Simulation summary

monoclinic SrSc4Si5O17 (P21/m) by r²SCAN → Si a-axis RMS displacement at 298 K 0.062 Å, root-mean-square displacement of silicon atoms along b at 298 K 0.065 Å, rms vibrational amplitude of silicon in the c direction at 298 K 0.062 Å, O a-axis RMS displacement at 298 K 0.085 Å, root-mean-square displacement of oxygen atoms along b at 298 K 0.087 Å, rms vibrational amplitude of oxygen in the c direction at 298 K 0.087 Å
SrPd4O8 (R-3m), at 600 K by r²SCAN → 50% thermal conductivity accumulation frequency 87 cm⁻¹, 90% thermal conductivity accumulation frequency 272 cm⁻¹
orthorhombic Zn2PN3 (Cmc21), valence-band holes by HSE06 + spin-orbit coupling → thermopower at 300 K for a doping level of 1e+18 cm⁻³ 563 uV/K, thermopower at 300 K for a doping level of 1e+19 cm⁻³ 367 uV/K, thermopower at 300 K for a doping level of 1e+20 cm⁻³ 189 uV/K, thermopower at 300 K for a doping level of 1e+21 cm⁻³ 92 uV/K
tetragonal Mg3PN (P4/mbm), valence-band holes by r2SCAN + spin-orbit coupling → highest power factor normalised by the relaxation time at 600 K with a Seebeck coefficient of magnitude no less than 100 microvolts per K 18 ×10¹⁰ W/(m K² s)